Calculated properties

When a barium substitutional on strontium (Ba_Sr) in cubic TiSrO3 (#221) (1 in 8) is calculated with MACE-MPA-0 (machine-learned potential) (remark: doubtful: the cell's symmetry or starting geometry may have kept it from a lower structure), the substitution energy is 0.42 eV.
We ran SevenNet-l3i5 (machine-learned potential) on Fe substituting for Ru in Ru (Fm-3m) (1 in 27) and found that its substitution energy is 0.90 eV.